Simulation summary

Compound & Symmetry & Theory & Heat of formation [eV/atom] \\
\hline
Lu2ZrN2 & R-3m & r²SCAN+D3(BJ) & -1.6 \\
SnZn$_{3}$SeTe$_{3}$ & R3m & DFT (PBEsol) & -0.2 \\